{"formula": "tetragonal Pb₂ZnBa", "sg": "I4/mmm", "case": "uniaxial [110] strain of +1%", "xc": "SOGGA11", "density of electronic states g(E) within roughly 0.2 eV on either side of the Fermi level [states/eV per atom]": 0.489, "ΔE vs. the undeformed cell [meV/atom]": 0.136, "uniaxial stress (+ tensile, − compressive) [GPa]": 0.354}
{"formula": "trigonal AlAsSiS", "sg": "P3m1", "case": "-0.5% equibiaxial strain in (0001)", "xc": "HSE06+D3", "electron effective mass [m_e]": 0.56}
{"formula": "tetragonal Pd₆InTe", "sg": "P4/mmm", "case": "uniaxial [110] strain of +2%", "xc": "HSE06", "computed Eg [eV]": 0.00}
{"formula": "triclinic InAsS₃Se", "sg": "P1", "case": "in the InPS₃Se lattice", "xc": "mTASK", "electron effective mass [m_e]": 0.86}
{"formula": "tetragonal ZnCu₂CrN", "sg": "P4/mmm", "case": "biaxially strained by -4.5% in the (001) plane, cell otherwise fixed", "xc": "r2SCAN", "magnetic moment [μB/atom]": 0.58}
{"formula": "hexagonal Ni₂ZrGe", "sg": "P6₃/mmc", "case": "+0.8% equibiaxial strain in (0001)", "xc": "PBEsol", "density of electronic states g(E) within roughly 0.2 eV on either side of the Fermi level [states/eV per atom]": 0.680, "ΔE vs. the undeformed cell [meV/atom]": 1.893, "mean in-plane stress σ∥ (positive = tensile) [GPa]": 2.853}
{"formula": "Ta5W2", "sg": "C2/m", "case": "-1.5% biaxial strain in the (001) plane, other dimensions held", "xc": "PET-OMat-S (machine-learned potential)", "ΔE vs. the undeformed cell [meV/atom]": 11.65, "mean in-plane stress σ∥ (positive = tensile) [GPa]": -7.322}
{"formula": "orthorhombic MoCr₄Ti₂Ta", "sg": "Pmmm", "xc": "MACE-MPA-0 (machine-learned potential)", "formation energy per atom [eV per atom]": 0.10}
{"formula": "tetragonal Ir₂RuNb", "sg": "P4/mmm", "xc": "optB88-vdW", "remark": "without LO-TO splitting", "highest Γ-point phonon frequency [cm⁻¹]": 182}
{"formula": "GePb6C6Sn", "sg": "R3m", "xc": "PBEsol", "density of electronic states g(E) within roughly 0.4 eV on either side of the Fermi level [states/eV per atom]": 0.272}
{"formula": "GeTeF6", "sg": "R-3", "xc": "PBEsol", "bulk modulus B0 [GPa]": 58}
{"formula": "tetragonal ordered CoGa₀.₈Al₀.₂", "sg": "P4/mmm", "case": "uniaxial [110] strain of +1.5%", "xc": "HSE06", "volume [Å³ per atom]": 11.5}
{"formula": "trigonal Al₄N₂AsBi", "sg": "P3m1", "case": "pressure: 10 GPa", "xc": "r2SCAN", "computed Eg [eV]": 0.00}
{"formula": "trigonal Ni₂PtCo₃", "sg": "P3m1", "xc": "PBEsol", "computed Eg [eV]": 0.00}
{"formula": "trigonal MgRaPH", "sg": "P3m1", "xc": "PET-MAD-S 1.6 (machine-learned potential)", "remark": "without LO-TO splitting", "highest Γ-point phonon frequency [cm⁻¹]": 1045}
{"formula": "rhombohedral SnCdPb₂S₄", "sg": "R3m", "xc": "MS-B86bl", "remark": "doubtful: it includes the strain energy of another functional's geometry", "formation energy per atom [eV per atom]": -0.38}